Simulation summary

Compound  Space group  Theory  K_0 [GPa]
Rb₂MgGeO₄  I4̄  optPBE-vdW  57
TiCu₂Al  P6₃/mmc  DFT-PBEsol  144
Pt4GaSi  P4/mmm  MACE-MPA-0 (machine-learned potential)  174
Cu2Pt3  P-3m1  MACE-MPA-0 (machine-learned potential)  157
Ga₅PAs₂Sb₂  R3m  PET-OMAD-S (machine-learned potential)  57
Al3GaPAs3  R3m  PET-OMAD-S (machine-learned potential)  69
CuZn₂Ga  P6₃/mmc  DFT-PBEsol  98
Zr₄AsN₂S  P6̄m2  DFT-PBEsol  186
KIrS2  P-3m1  DFT-PBEsol  78
Ti3Fe2Ga3  P-62m  DFT-PBEsol  152
Sn₃Ge₂Si₃  P3m1  hybrid DFT (HSE06)  62
Ca3Zn3BiAs2H3  R3  DFT-PBEsol  54